| crystal | symmetry | case | functional | work function φ [eV] |
|---|---|---|---|---|
| LaTh | P4/mmm | (101) surface | DFT-r2SCAN | 3.47 |
| Zr4C3O2 (0001) surface | R-3m, rhombohedral | - | DFT-r2SCAN | 4.99 |
| TiTcSi (titanium technetium silicide) | Pnma, orthorhombic | (112) face | DFT-r2SCAN | 4.47 |
| intermetallic Co2Ni (051) surface | Immm, orthorhombic | - | DFT-r2SCAN | 4.74 |
| LaIr2InN (lanthanum iridium indium nitride) | Cmcm, orthorhombic | (041) face | DFT-r2SCAN | 3.53 |
| Hf5Si3 (hafnium silicide) | P6_3/mcm, hexagonal | (10-11) face | DFT-r2SCAN | 3.63 |
| AlTi6O3 (aluminum titanium oxide) | P6_3/mmc, hexagonal | (10-12) face | DFT-PBEsol | 3.65 |
| La2InGe2 (lanthanum indium germanide) | P4/mbm, tetragonal | (110) face | DFT-r2SCAN | 3.21 |
| CsRu2Sb2 (cesium ruthenium antimonide) | I4/mmm, tetragonal | (001) face | r2SCAN+rVV10 | 1.18 |
| intermetallic Hf2ReZn (311) surface | Fm-3m, cubic | - | DFT-PBEsol | 3.77 |
| Sc2PN | P63/mmc | (21-30) surface | DFT-r2SCAN | 3.94 |
| intermetallic Lu3Ag2Zn2 (105) surface | I4/mmm, tetragonal | - | DFT-r2SCAN | 3.82 |
| LaTiN2 (lanthanum titanium nitride) | Pmmn, orthorhombic | (001) face | DFT-r2SCAN | 2.16 |
| InHf3N2 (indium hafnium nitride) | P6_3/mmc, hexagonal | (10-10) face | DFT-r2SCAN | 3.42 |
| In2Se (indium selenide) | P-3m1, trigonal | (10-10) face | r2SCAN+rVV10 | 3.84 |
| ThPt5Si (thorium platinum silicide) | P4/mmm, tetragonal | (111) face | DFT-r2SCAN | 4.32 |
| Ti6ON2 (2-1-11) surface | P-31m, trigonal | - | DFT-r2SCAN | 3.99 |
| D022 TaPt3 (114) surface | - | - | DFT-r2SCAN | 4.86 |
| Pd4Si (palladium silicide) | Cmmm, orthorhombic | (021) face | DFT-r2SCAN | 4.81 |
| intermetallic ZrRuIr2 (101) surface | P4/mmm, tetragonal | - | DFT-r2SCAN | 4.26 |
| intermetallic Er2Pt9Ga3 (110) surface | C2/c, monoclinic | - | DFT-r2SCAN | 4.62 |
| LaThNiN (lanthanum thorium nickel nitride) | Cmcm, orthorhombic | (101) face, no spin | DFT (LDA) | 2.82 |
| intermetallic Ni5Be6 (112) surface | Immm, orthorhombic | no spin | DFT-r2SCAN | 4.57 |
| Hf5BN4 (001) surface | I4/m, tetragonal | - | DFT-r2SCAN | 2.60 |